Crystal	System	Functional	Remark	Result
solution-phase reaction HCl + Al(OH)₂(OAlCl₂(H₂O))(H₂O) → AlCl₃(H₂O) + Al(OH)₃(H₂O) (H2O solvent)	undissociated solutes at 1 mol L⁻¹ in pure water, no explicit solvent molecules	DLPNO-CCSD(T)/CBS//B3LYP-D4 plus ωB97M-V/SMD solvation	checked against only a few measurements	reaction free energy at 25 °C 10.2 kJ mol⁻¹
CO adsorbed on bare monoclinic ZrO2(001)	coverage 0.93 per nm², intact	rev-vdW-DF2//r2SCAN+rVV10	the surface is metastable, as it has a lower form; a bond of the surface opens	adsorption energy E_ads (negative = exothermic) -1.12 eV